Simulation summary

Calculations on the initial uptake of (2,4-dimethylpentadienyl)(ethylcyclopentadienyl)ruthenium after the inhibitor butylphosphonic acid (100 Pa; a full layer wherever it stays) on clean Ru(0001) surface versus an a-SiO2 surface with 4.1 OH groups per nm² (precursor at 10 Pa) with transition-state theory on rev-vdW-DF2//r²SCAN+rVV10 (no better than guessing on published processes) (remark: this method missed its lab check on sticking probabilities; first steps on ideal surfaces, not a film's selectivity; one patch of a glass that a learned potential made; the slab has a lower form; this approach missed its lab check on selectivity; uptake on Ru(0001) may be too low; uptake on SiO2 is rough) yield a log10 of the uptake rate ratio of Ru(0001) to SiO2 at 150 °C of -66.8.